fresnoite-type Rb2V3O8
functional: r2SCAN+U
nearest neighbours (V–O): 1.60 Å
nearest neighbours (Rb–O): 2.85 Å